{"compound": "amorphous ternary oxide containing indium and gallium in a mole ratio of 1 to 5", "system": "O atom (bonded to 1 In and 2 Ga at 1.84 to 2.09 Å), defect-free, melt-quenched sample 6", "method": "r2SCAN", "remark": "such values missed their lab check; a learned potential made the glass", "oxygen-17 quadrupolar coupling C_Q [MHz]": 5.84, "ηQ": 0.42}
{"compound": "α-cristobalite SiO2(101) with a single-silanol density of 4.9 nm⁻²", "system": "band of the bend of OH bonded to Si (mixed with the Si-O stretch of OH bonded to Si; the higher in wavenumber of 2 such; one mode per cell) at the reacting site before the step O-HfCl3* + NH3 → O-HfCl2(NH2)* + HCl (earlier: HfCl4 binds at O-H and loses Cl as HCl), slab model with a cell area of 1.6 nm²", "method": "r²SCAN+rVV10", "share of the assigned vibration in the band [%]": 58}
{"compound": "baddeleyite-type HfO2", "system": "tantalum-barium pair (TaHf–BaHf), total magnetic moment 1 μB for q = +2 and 0 μB for q = +1", "method": "r2SCAN", "remark": "one charge would lose its carrier to a band; such values missed their lab check", "accepting-mode phonon energy ħΩ for charge state +2, along the +2/+1 configuration coordinate [meV]": 20, "ΔE_rel at q = +1, initial geometry q = +2 [eV]": 1.17, "Huang–Rhys factor S for relaxation in charge state +1 from the geometry of charge state +2": 35, "accepting-mode phonon energy ħΩ for charge state +1, along the +2/+1 configuration coordinate [meV]": 28, "FWHM at 0 K of the luminescence from electron capture by a centre of charge +2 [eV]": 0.56}
{"compound": "gaseous Mo(N(CH3)2)3(HCOO)", "method": "PBE0-D3(BJ)//ωB97X-D3(BJ)", "singlet–triplet gap (ET − ES) [kJ/mol]": 3.4}
{"compound": "bixbyite In2O3", "space_group": "No. 206", "system": "sodium dopant on an indium site (NaIn), In site with C2 symmetry, charge state -2", "method": "HSE06 (partly with r²SCAN force constants) + T-matrix", "remark": "not checked against measurements; the defect's scattering is probably a little low; a charged defect's resonance can depend on the cell's size; the change in the bonds probably reaches beyond the atoms calculated", "ν_res, lowest resonant scattering frequency of phonons, sharp or broad, from phase shifts [THz]": 4.8}
{"compound": "amorphous mixed oxide of indium, gallium and zinc in the atomic proportions 5:1:6", "system": "Zn atom (bonded to 4 O; 3.73 Å from the defect) at an O vacancy (charge 0; the missing O was bonded to 2 In and 2 Zn; nearest metals In at 1.8 Å, In at 1.9 Å, Zn at 2.0 Å, Zn at 2.6 Å and Ga at 3.7 Å)", "method": "HSE06 on r²SCAN geometries", "remark": "such values missed their lab check; a learned potential made the glass", "nuclear quadrupole coupling constant C_Q of ⁶⁷Zn [MHz]": 18.3}
{"compound": "Si dangling bond (backed by one Ge, one O and one Si) with added H near the interface of SiO2 on Si0.5Ge0.5(001) strained to Si", "system": "0.7 angstroms inside the Si0.5Ge0.5 from interface 2", "method": "r2SCAN", "remark": "one site in one model; a lower structure may be missing; the same calculation in HSE06 missed its lab check", "binding energy with respect to atomic H (positive = exothermic binding), q = 0 → 0 [eV]": 3.35, "H binding energy Eb (free-atom reference, EF at the Si0.5Ge0.5 VBM, positive = bound) [eV]": 3.35, "energy released on binding a free H atom with the Fermi level in the middle of the Si0.5Ge0.5 band gap [eV]": 3.35, "BE w.r.t. free H atom (positive = bound, EF at Si0.5Ge0.5 CB edge) [eV]": 3.35}
{"compound": "pristine copper (111) substrate", "system": "F atom (bonded to Ga) of intact adsorbed GaF3, adsorbed at a surface density of 1.14 × 10¹⁴ per cm²", "method": "r²SCAN+rVV10", "interatomic distance between bonded F and Ga atoms [Å]": 1.74, "height above the topmost non-hydrogen atom of the adsorbate-free surface [Å]": 3.6}
{"compound": "amorphous mixed oxide of indium, gallium and zinc in the atomic proportions 5:1:3", "system": "O atom (bonded to 4 In at 2.12 to 2.28 Å), defect-free, melt-quenched sample 6", "method": "HSE06 on r²SCAN geometries", "remark": "such values missed their lab check; a learned potential made the glass", "oxygen-17 quadrupolar coupling C_Q [MHz]": 2.05}
{"compound": "HfSiO4", "space_group": "I41/amd", "system": "Zr migration by the interstitial mechanism, path: the lowest for long-range travel along one line, charge +4", "method": "HSE06", "remark": "not checked against measurements", "migration barrier [eV]": 1.25}
{"compound": "substrate-free Hf0.5Zr0.5O2 film 6 cation layers thick, cut parallel to the (-111) plane of the monoclinic P21/c crystal", "system": "Sc-doped on Hf sites, 2 Sc and 1 O vacancy per 44 Å² cell, Hf and Zr alternating by plane, bare, dopants in the outermost cation layer", "method": "r²SCAN+rVV10", "remark": "not checked against measurements", "mean CN_eff(Sc)": 5.3, "average Sc bond length [Å]": 2.107, "average Bader charge of Sc [e]": 2.09, "minimum Sc–Sc separation [Å]": 3.26, "shortest Sc–V_O distance [Å]": 2.25, "mean change in the vectors of bonds distant from the dopant sites [Å]": 0.00}
{"compound": "N vacancy with added F near the interface of Si3N4 on the polar faces of GaN", "system": "d = 3.9 Å into GaN, interface 1: Ga-polar GaN(0001)/Si3N4", "method": "HSE06", "remark": "one site in one model; shallow levels aren't counted", "stable charge state at the VBM of GaN [e]": 2, "stable charge state at the CBM of GaN [e]": 0.00}